{"formula": "4H-carborundum", "sg": "#186", "case": "W in an interstitial position, 4H polytype, charge +3, spin 1/2, about Cs symmetry, nucleus: Si with 4 C at 1.77 to 2.04 Å and 1 W at 2.33 Å, 2.33 Å from the atom with the most spin, mean of 2 alike", "xc": "r²SCAN on HSE06 geometries", "local spin population from Voronoi analysis [electrons]": 0.032}
{"formula": "Sr-doped rock-salt MgO (4 Sr replacing Mg in 16 formula units)", "case": "one special quasirandom structure, stress-free, space group P1, pseudo-cubic axes ordered a ≤ b ≤ c", "xc": "r²SCAN+rVV10", "remark": "not checked against measurements; the cell is polar, so this may be a frozen ferroelectric's response; includes local shifts around the defects", "polarization P from ionic displacements and formal charges [μC cm⁻²]": 8.3}